## CaLaCo4As4 (P4/mmm), (101) surface, 14.8 Å film
DFT (LDA) results
work function: 4.62 eV

## (1 1 0)-oriented Ca3Ga4Si2 surface (C2/m), 7.8 Å thin film
r2SCAN+D3(BJ)-ATM results
density of states within about 0.2 eV of the Fermi level: 0.477 states/eV per atom

## (1 0 0)-oriented RbO4Br surface (Pnma), 14.1 Å thin film
SCAN results
ionization potential: 7.24 eV

## Mn2FeCo (I4/mmm)
MEAM (force field) results
elastic constant C44: 74.51 GPa
Poisson's ratio (Hill average): 0.357
longitudinal speed of sound in a polycrystal: 5.519 km/s
transverse speed of sound in a polycrystal: 2.606 km/s
elastic Debye temperature: 384.1 K

## Cs2Cu2SSe (Amm2)
DFT (r2SCAN) results
theoretical widest gap near the Fermi level: 1.792 eV
theoretical gap between filled and empty levels: 1.792 eV

## VPd4Ni3Ge4 (P-4m2), Li substituting for Ni (site 3 of 3), 1 in 12
DFT (r2SCAN) results
density of states within about 0.4 eV of the Fermi level: 0.432 states/eV per atom
spin polarisation near the Fermi level: -12.70 %
net spin moment of the cell: 9.728 μB
largest spin moment on one atom: 1.852 μB

## MgNbZn2 (P4/mmm)
DFT-PBEsol results
formation energy: -0.07 eV/atom

## Ti2W2CN (I-4m2)
hybrid DFT (HSE06) results
theoretical band gap: 0.00 eV

## (0 0 1)-oriented YNi4Sn6 surface (I-42m), 9.3 Å thin film
hybrid DFT (HSE06) results
remark: doubtful: it includes the strain energy of another functional's geometry
surface energy: 0.72 J/m2

## Ir2PdZn4 (I4/mmm)
OFR2 results
density of states within about 0.4 eV of the Fermi level: 0.253 states/eV per atom

## (11-20)-oriented Cs2Rb2HgBi2 surface (R-3m), 6.4 Å thin film
SevenNet-0 (machine-learned potential) results
surface energy: 0.10 J/m2

## BiSbSe3 (Pmn21), isolated sheet, number of layers: 3
r2SCAN+D4 results
hole mass (harmonic mean over directions): 0.652 m_e

## (0 1 0)-oriented ZnVO3 surface (Cmcm), 15.2 Å thin film
HSEsol results
largest spin moment on one atom: 0.787 μB

## (1 1 0)-oriented Ni4ZnAl3 surface (P4/mmm), 10.1 Å thin film
HSE12 results
remark: doubtful: it includes the strain energy of another functional's geometry
surface energy: 1.77 J/m2

## (1 0 0)-oriented AgCuAl surface (I4mm), 4.7 Å thin film
DFT (LDA) results
remark: doubtful
work function: 4.49 eV

## OsTlOCl4, As dopant on an O site (AsO) in a sheet, 1/4 substitution
hybrid DFT (HSE06) results
work function: 6.65 eV

## (1 0 0)-oriented SrAg5In surface (I-4m2), 7.2 Å thin film
r2SCAN+D4 results
theoretical band gap: 0.00 eV

## TaNbWMo (P4mm), (110) surface, 6.8 Å film
TM results
remark: doubtful: it includes the strain energy of another functional's geometry
surface energy: 3.32 J/m2

## CuAl2-type FeSn2, Ti dopant on a Fe site (TiFe), 1/8 substitution
r2SCAN+rVV10 results
remark: not the ground state
density of states within about 0.4 eV of the Fermi level: 0.527 states/eV per atom
spin polarisation near the Fermi level: -19.06 %
net spin moment of the cell: 14.32 μB
largest spin moment on one atom: 2.579 μB

## AlSnS2 (I4/mcm)
DFT (LDA) results
density of states within about 0.2 eV of the Fermi level: 0.327 states/eV per atom

## Ta4Rh (I4/m), (110) surface, 5.0 Å film
MS1 results
density of states within about 0.2 eV of the Fermi level: 1.468 states/eV per atom

## (0 1 0)-oriented In2Al2AsSb3 surface (P1), 6.6 Å thin film
optPBE-vdW results
theoretical smallest direct gap: 0.428 eV

## (0 1 0)-oriented Ru2Co3Ni2 surface (Cm), 3.6 Å thin film
PBEsol+DMFT results
largest lasting moment of a d shell in the paramagnet: 1.004 μB
largest instantaneous moment of a d shell: 1.692 μB
mass enhancement of the quasiparticles: 2.254

## AuCuInSn3 (P3m1), neutral Au vacancy (VAu) (next to 1 Au, 1 Cu and 6 Sn), cell size N_atoms = 36
DFT (r2SCAN) results
mean outward shift of the defect site's first shell of neighbours: -0.056 Å
largest shift of a host atom: 0.424 Å